ordered HfRuSi0.5Ge0.5 in #187, 1/1 superlattice | MACE-MPA-0 (machine-learned potential) | average volume per atom 16.4 Å3/atom